Calculations on an isolated Cu adatom at the B-type step (triangular microfacet) on Co(0001) with RPBE (remark: the same calculation in r2SCAN+rVV10 missed its lab check on metal adatoms) yield an E_ads at the step foot (vs. free atom, negative = bound) of -2.941 eV.

With r2SCAN+rVV10, we obtain for Ti/Mo(110), single adatom at a close-packed step (remark: this method missed its lab check on metal adatoms; the slab's magnetism may be an artefact) an E_ads at the step foot (vs. free atom, negative = bound) of -5.506 eV.

With r2SCAN+rVV10, we obtain for Cu/Cu(111), single adatom at an A-type step with alternating Cu and W edge atoms (remark: this method missed its lab check on metal adatoms; the slab's magnetism may be an artefact; the added element's arrangement is assumed) an E_ads at the step foot (vs. free atom, negative = bound) of -4.106 eV.

Calculations on an isolated Co adatom at the B-type step (triangular microfacet) on Al(111) with r2SCAN+rVV10 (remark: this method missed its lab check on metal adatoms; the adatom is metastable, as it's lower once it enters or rearranges the surface) yield an E_ads at the step foot (vs. free atom, negative = bound) of -4.320 eV.

Calculations on a single Ir adatom at an A step (with a square microfacet), with Si in every second site of its edge, of Ir(111) with DFT (PBEsol) (remark: the same calculation in r2SCAN+rVV10 missed its lab check on metal adatoms; the added element's arrangement is assumed) yield an E_ads at the step foot (vs. free atom, negative = bound) of -7.822 eV.

Calculations on an isolated Ru adatom at the A step of stepped Rh(111) (square microfacet) with RPBE (remark: the same calculation in r2SCAN+rVV10 missed its lab check on metal adatoms; functionals disagree on its spin) yield an E_ads at the step foot (vs. free atom, negative = bound) of -5.090 eV.

With RPBE, we obtain for a lone Ru adatom at a B step of Ru(0001) whose edge carries Ti in every third site, the step having a triangular microfacet (remark: the same calculation in r2SCAN+rVV10 missed its lab check on metal adatoms; the adatom is metastable, as it's lower once it enters or rearranges the surface; functionals disagree on its spin; the added element's arrangement is assumed) an E_ads at the step foot (vs. free atom, negative = bound) of -5.215 eV.

Calculations on an isolated W adatom at the A step of stepped Pt(111) (square microfacet) with RPBE (remark: the same calculation in r2SCAN+rVV10 missed its lab check on metal adatoms; the adatom is metastable, as it's lower once it enters or rearranges the surface) yield an E_ads at the step foot (vs. free atom, negative = bound) of -7.135 eV.

Calculations on a single Rh adatom at a close-packed step of W(110) with r2SCAN+rVV10 (remark: this method missed its lab check on metal adatoms; the slab's magnetism may be an artefact) yield an E_ads at the step foot (vs. free atom, negative = bound) of -6.506 eV.

Calculations on an isolated Ru adatom at the A step of stepped Ag(111) (square microfacet) with RPBE (remark: the same calculation in r2SCAN+rVV10 missed its lab check on metal adatoms; the adatom is metastable, as it's lower once it enters or rearranges the surface) yield an E_ads at the step foot (vs. free atom, negative = bound) of -2.756 eV.